crystal; space group; case; functional; calculated bandgap [eV]
RuLa2LiO6; P2_1/c, No. 14; under biaxial strain of -2.25% in the (010) plane, other dimensions fixed; PBE; 0.29
YAgO2; P6_3/mmc, No. 194; -; PBE; 2.61